1. tetragonal zirconia: PBEsol elastic constant C33 311.5 GPa, elastic constant C44 34.18 GPa, Voigt-Reuss-Hill Poisson ratio ν_VRH 0.322, polycrystalline longitudinal sound velocity 6.905 km s⁻¹, aggregate shear-wave velocity VS 3.536 km s⁻¹, Debye temperature derived from elastic moduli 528.7 K [measured: Poisson's ratio = 0.31 (298 K, partially stabilised with 3 mol% Y2O3); ZrO2 (phase not stated): longitudinal speed of sound = 7020 m/s (ceramic, sample density 5.70 g/cm3), transverse speed of sound = 3660 m/s (ceramic, sample density 5.70 g/cm3)]
2. trigonal SiGe (P3m1): GFN1-xTB (tight binding) elastic constant C33 146.2 GPa, elastic constant C44 31.83 GPa
3. tetragonal PbHfO2S (P4/mmm), at 3 gigapascals: LDA elastic constant C33 257.0 GPa, elastic constant C44 31.41 GPa
4. trigonal BaMg2Bi2 (P-3m1), fixed BaMg2Sb2 cell: PBE elastic constant C33 66.74 GPa, elastic constant C44 26.44 GPa, Voigt-Reuss-Hill Poisson ratio ν_VRH 0.263, polycrystalline longitudinal sound velocity 3.424 km s⁻¹, aggregate shear-wave velocity VS 1.941 km s⁻¹, Debye temperature derived from elastic moduli 200.2 K